Calculated properties

BeCdZn₂Te₄ (No. 8) by r2SCAN meta-GGA => atomic volume 28.6 Å^3/atom
MgAgAl4 (C2/m), +0.8% biaxial strain in the (001) plane by PET-OMat-S (machine-learned potential) => atomic volume 17.7 Å^3/atom
Cs₄Au₂PAs (No. 38) by DFT (PBEsol) (remark: doubtful) => static ε_r 15.1
NbMnFeSn (F-43m) by HISS (remark: without LO-TO splitting) => highest optical phonon frequency at Γ 310 cm^-1